DFT-PBEsol gives tetragonal (P42/nmc) ZrO2 with Ge on 6.25% of the cation sites, with the dopants filling adjacent cation planes in turn, normal to the polar phase's b axis (stress-free, Zr30Ge2O64 cell) (remark: the same calculation in r2SCAN+rVV10 missed its lab check) an energy difference from the polar Pca2_1 phase, E − E(Pca2_1) of -39.7 meV per formula unit.

HSE06 on r²SCAN+rVV10 geometries gives vacancy-compensated La-doped ZrO$_{2}$ in the antipolar Pbca structure, 6.25% La on cation sites, 1.56% V_O on O sites (relaxed lattice parameters and positions (zero stress), one Zr$_{30}$La$_{2}$O$_{63}$ SQS, no configurational averaging) (remark: not checked against measurements) an energy difference from the polar Pca2_1 phase, E − E(Pca2_1) of 0.1 meV per formula unit.

DFT-PBEsol predicts that nonpolar orthorhombic Pbcn HfO$_{2}$ co-doped with 6.25 cat.% Gd and 3.12 cat.% Ce and charge-compensated by vacancies on 1.56% of the oxygen sites (relaxed lattice parameters and positions (zero stress), one Hf$_{29}$Gd$_{2}$CeO$_{63}$ SQS, no configurational averaging) (remark: not checked against measurements) has an energy difference from the polar Pca2_1 phase, E − E(Pca2_1) of 86.2 meV per formula unit.

r²SCAN+rVV10 predicts that non-polar orthorhombic (Pbcn) HfO2 with Y on 6.25% of the cation sites, compensating vacancies on 1.56% of the O sites and uncompensated vacancies on 1.56% of the O sites (relaxed lattice parameters and positions (zero stress), one Hf$_{30}$Y$_{2}$O$_{62}$ SQS, no configurational averaging) (remark: not checked against measurements; an electronic state is unsure) has an energy difference from the polar Pca2_1 phase, E − E(Pca2_1) of 89.1 meV per formula unit.

r²SCAN+rVV10 predicts that centrosymmetric orthorhombic HfO$_{2}$ (space group Pbcn) with 6.25% of the cations replaced by Si and 1.56% of the O sites left vacant without charge compensation (relaxed lattice parameters and positions (zero stress), one Hf$_{30}$Si$_{2}$O$_{63}$ SQS, no configurational averaging) (remark: not checked against measurements) has an energy difference from the polar Pca2_1 phase, E − E(Pca2_1) of 48.8 meV per formula unit.

r²SCAN+rVV10 gives Mg-doped m-HfO$_{2}$ (P21/c), 9.38 cat% Mg, with 4.69% compensating O vacancies (relaxed lattice parameters and positions (zero stress), one Hf$_{29}$Mg$_{3}$O$_{61}$ SQS, no configurational averaging) (remark: not checked against measurements) an energy difference from the polar Pca2_1 phase, E − E(Pca2_1) of -35.8 meV per formula unit.

DFT-PBEsol predicts that non-polar orthorhombic (Pbcn) HfO2 with Zr on 25% of the cation sites, with the dopants filling adjacent cation planes in turn, normal to the polar phase's b axis (stress-free, Hf24Zr8O64 cell) (remark: not checked against measurements) has an energy difference from the polar Pca2_1 phase, E − E(Pca2_1) of 74.1 meV per formula unit.

HSE06 on r²SCAN+rVV10 geometries predicts that monoclinic (P21/c) ZrO2 with Er on 18.8% of the cation sites and compensating vacancies on 4.69% of the O sites (stress-free, one quasi-random Zr26Er6O61 cell) (remark: not checked against measurements; the polar phase is strongly distorted; a more distorted form of the stress-free polar phase is lower) has an energy difference from the polar Pca2_1 phase, E − E(Pca2_1) of -37.6 meV per formula unit.

DFT (LDA) predicts that antipolar orthorhombic (Pbca) ZrO2 with Sr on 6.25% of the cation sites and compensating vacancies on 3.12% of the O sites, with the dopants filling adjacent cation planes in turn, normal to the polar phase's b axis (fully relaxed Zr$_{30}$Sr$_{2}$O$_{62}$ supercell) (remark: not checked against measurements) has an energy difference from the polar Pca2_1 phase, E − E(Pca2_1) of -11.5 meV per formula unit.

DFT-r2SCAN predicts that monoclinic (P21/c) HfO2 with Lu on 12.5% of the cation sites and Nb on 12.5% of the cation sites (stress-free, one quasi-random Hf24Lu4Nb4O64 cell) (remark: not checked against measurements) has an energy difference from the polar Pca2_1 phase, E − E(Pca2_1) of -46.7 meV per formula unit.

DFT-PBEsol predicts that P21/c HfO$_{2}$ co-doped with 3.12% Gd on the cation sublattice and 1.56% F on the anion sublattice (relaxed lattice parameters and positions (zero stress), one Hf$_{31}$GdO$_{63}$F SQS, no configurational averaging) (remark: not checked against measurements) has an energy difference from the polar Pca2_1 phase, E − E(Pca2_1) of -56.5 meV per formula unit.

DFT (LDA) predicts that m-phase HfO$_{2}$ (P21/c) with a silicon content of 9.38% of all cations (relaxed lattice parameters and positions (zero stress), one Hf$_{29}$Si$_{3}$O$_{64}$ SQS, no configurational averaging) (remark: not checked against measurements; the polar phase is strongly distorted; the monoclinic phase is strongly distorted) has an energy difference from the polar Pca2_1 phase, E − E(Pca2_1) of -37.5 meV per formula unit.

HSE06 on r²SCAN+rVV10 geometries gives vacancy-compensated Sc-doped ZrO$_{2}$ in the antipolar Pbca structure, 12.5% Sc on cation sites, 3.12% V_O on O sites (relaxed lattice parameters and positions (zero stress), one Zr$_{28}$Sc$_{4}$O$_{62}$ SQS, no configurational averaging) (remark: not checked against measurements; the polar phase is strongly distorted) an energy difference from the polar Pca2_1 phase, E − E(Pca2_1) of 3.4 meV per formula unit.

DFT-PBEsol gives m-phase Hf$_{0.5}$Zr$_{0.5}$O$_{2}$ (P21/c) with a titanium content of 3.12% of all cations (relaxed lattice parameters and positions (zero stress), one Zr$_{16}$Hf$_{15}$TiO$_{64}$ SQS, no configurational averaging) (remark: not checked against measurements) an energy difference from the polar Pca2_1 phase, E − E(Pca2_1) of -58.0 meV per formula unit.

HSE06 on r²SCAN+rVV10 geometries predicts that Y,Gd-codoped m-Hf$_{0.5}$Zr$_{0.5}$O$_{2}$ (P21/c), 6.25% Y and 6.25% Gd per cation site, compensating V_O on 3.12% of O sites (relaxed lattice parameters and positions (zero stress), one Hf$_{14}$Zr$_{14}$Y$_{2}$Gd$_{2}$O$_{62}$ SQS, no configurational averaging) (remark: not checked against measurements) has an energy difference from the polar Pca2_1 phase, E − E(Pca2_1) of -39.3 meV per formula unit.

HSE06 on r²SCAN+rVV10 geometries gives non-polar orthorhombic (Pbcn) HfO2 with N on 6.25% of the anion sites and compensating vacancies on 3.12% of the O sites (stress-free, Hf32O58N4 cell) (remark: not checked against measurements) an energy difference from the polar Pca2_1 phase, E − E(Pca2_1) of 79.2 meV per formula unit.

DFT-r2SCAN predicts that monoclinic (P21/c) HfO2 with La on 6.25% of the cation sites, Ce on 3.12% of the cation sites and compensating vacancies on 1.56% of the O sites (stress-free, one quasi-random Hf29La2CeO63 cell) (remark: not checked against measurements) has an energy difference from the polar Pca2_1 phase, E − E(Pca2_1) of -29.1 meV per formula unit.

DFT (LDA) predicts that antipolar orthorhombic (Pbca) Hf0.5Zr0.5O2 with Gd on 3.12% of the cation sites, Sc on 3.12% of the cation sites and compensating vacancies on 1.56% of the O sites (stress-free, one quasi-random Hf15Zr15GdScO63 cell) (remark: not checked against measurements) has an energy difference from the polar Pca2_1 phase, E − E(Pca2_1) of -13.1 meV per formula unit.

DFT-r2SCAN gives vacancy-compensated Al-doped Hf$_{0.5}$Zr$_{0.5}$O$_{2}$ in the antipolar Pbca structure, 18.8% Al on cation sites, 4.69% V_O on O sites (relaxed lattice parameters and positions (zero stress), one Hf$_{13}$Zr$_{13}$Al$_{6}$O$_{61}$ SQS, no configurational averaging) (remark: not checked against measurements) an energy difference from the polar Pca2_1 phase, E − E(Pca2_1) of 3.0 meV per formula unit.

DFT (LDA) predicts that monoclinic (P21/c) HfO2 with Be on 6.25% of the cation sites and compensating vacancies on 3.12% of the O sites (stress-free, one quasi-random Hf30Be2O62 cell) (remark: not checked against measurements) has an energy difference from the polar Pca2_1 phase, E − E(Pca2_1) of -54.6 meV per formula unit.

DFT-PBEsol gives the antipolar Pbca phase of Hf$_{0.5}$Zr$_{0.5}$O$_{2}$ with 9.38% Ce substitution on the cation sublattice (relaxed lattice parameters and positions (zero stress), one Zr$_{15}$Hf$_{14}$Ce$_{3}$O$_{64}$ SQS, no configurational averaging) (remark: not checked against measurements) an energy difference from the polar Pca2_1 phase, E − E(Pca2_1) of -8.0 meV per formula unit.

DFT-PBEsol gives Ce-substituted Hf$_{0.5}$Zr$_{0.5}$O$_{2}$ with the tetragonal P42/nmc structure and an Ce cation fraction of 3.12% (relaxed lattice parameters and positions (zero stress), one Zr$_{16}$Hf$_{15}$CeO$_{64}$ SQS, no configurational averaging) (remark: the same calculation in r2SCAN+rVV10 missed its lab check) an energy difference from the polar Pca2_1 phase, E − E(Pca2_1) of 42.6 meV per formula unit.

DFT (LDA) predicts that (Sc, Ta)-codoped t-HfO$_{2}$ (P42/nmc) with dopants on 3.12% and 3.12% of cation sites, respectively (relaxed lattice parameters and positions (zero stress), one Hf$_{30}$ScTaO$_{64}$ SQS, no configurational averaging) (remark: the same calculation in r2SCAN+rVV10 missed its lab check) has an energy difference from the polar Pca2_1 phase, E − E(Pca2_1) of 67.4 meV per formula unit.

HSE06 on r²SCAN+rVV10 geometries predicts that oxygen-deficient antipolar Pbca ZrO$_{2}$ with cation fractions of 3.12% La and 3.12% Ga compensated by vacancies at 1.56% of the oxygen positions (relaxed lattice parameters and positions (zero stress), one Zr$_{30}$LaGaO$_{63}$ SQS, no configurational averaging) (remark: not checked against measurements) has an energy difference from the polar Pca2_1 phase, E − E(Pca2_1) of -10.9 meV per formula unit.

HSE06 on r²SCAN+rVV10 geometries gives antipolar orthorhombic (Pbca) ZrO2 with Sc on 12.5% of the cation sites and F on 6.25% of the anion sites (stress-free, one quasi-random Zr28Sc4O60F4 cell) (remark: not checked against measurements) an energy difference from the polar Pca2_1 phase, E − E(Pca2_1) of -4.8 meV per formula unit.

DFT-PBEsol gives vacancy-compensated Er-doped HfO$_{2}$ in the antipolar Pbca structure, 18.8% Er on cation sites, 4.69% V_O on O sites (relaxed lattice parameters and positions (zero stress), one Hf$_{26}$Er$_{6}$O$_{61}$ SQS, no configurational averaging) (remark: not checked against measurements; the polar phase is strongly distorted; a more distorted form of the stress-free antipolar phase is lower) an energy difference from the polar Pca2_1 phase, E − E(Pca2_1) of 1.4 meV per formula unit.

HSE06 on r²SCAN+rVV10 geometries predicts that the antipolar Pbca phase of Hf$_{0.5}$Zr$_{0.5}$O$_{2}$ with 12.5% Sn substitution on the cation sublattice (relaxed lattice parameters and positions (zero stress), one Hf$_{14}$Zr$_{14}$Sn$_{4}$O$_{64}$ SQS, no configurational averaging) (remark: not checked against measurements) has an energy difference from the polar Pca2_1 phase, E − E(Pca2_1) of -3.2 meV per formula unit.

DFT-r2SCAN predicts that monoclinic (P21/c) ZrO2 with La on 6.25% of the cation sites and compensating vacancies on 1.56% of the O sites, with the dopants filling adjacent cation planes in turn, normal to the polar phase's c axis (stress-free, Zr30La2O63 cell) (remark: not checked against measurements) has an energy difference from the polar Pca2_1 phase, E − E(Pca2_1) of -21.9 meV per formula unit.

DFT (LDA) gives vacancy-compensated Fe-doped HfO$_{2}$ in the antipolar Pbca structure, 18.8% Fe on cation sites, 4.69% V_O on O sites (relaxed lattice parameters and positions (zero stress), one Hf$_{26}$Fe$_{6}$O$_{61}$ SQS, no configurational averaging) (remark: not checked against measurements) an energy difference from the polar Pca2_1 phase, E − E(Pca2_1) of -11.2 meV per formula unit.

DFT-r2SCAN gives Hf$_{0.5}$Zr$_{0.5}$O$_{2}$:Lu,Ta (3.12 and 3.12 cat%, respectively) in the monoclinic P21/c phase (relaxed lattice parameters and positions (zero stress), one Hf$_{15}$Zr$_{15}$LuTaO$_{64}$ SQS, no configurational averaging) (remark: not checked against measurements) an energy difference from the polar Pca2_1 phase, E − E(Pca2_1) of -53.7 meV per formula unit.

r²SCAN+rVV10 gives antipolar orthorhombic (Pbca) Hf0.5Zr0.5O2 with Y on 6.25% of the cation sites, compensating vacancies on 1.56% of the O sites and uncompensated vacancies on 1.56% of the O sites (stress-free, one quasi-random Hf15Zr15Y2O62 cell) (remark: not checked against measurements) an energy difference from the polar Pca2_1 phase, E − E(Pca2_1) of -10.3 meV per formula unit.

DFT-r2SCAN predicts that Gd,Ce-codoped m-Hf$_{0.5}$Zr$_{0.5}$O$_{2}$ (P21/c), 12.5% Gd and 6.25% Ce per cation site, compensating V_O on 3.12% of O sites (relaxed lattice parameters and positions (zero stress), one Hf$_{13}$Zr$_{13}$Gd$_{4}$Ce$_{2}$O$_{62}$ SQS, no configurational averaging) (remark: not checked against measurements; the polar phase is strongly distorted; a more distorted form of the stress-free polar phase is lower) has an energy difference from the polar Pca2_1 phase, E − E(Pca2_1) of -7.9 meV per formula unit.